Calculated properties

r2SCAN+D3(BJ) gives a (100) film of Hf2Pd (about 8 Å thick, with Ag for the outermost Pd) a N(E) within ~0.2 eV of EF of 0.911 states/eV per atom.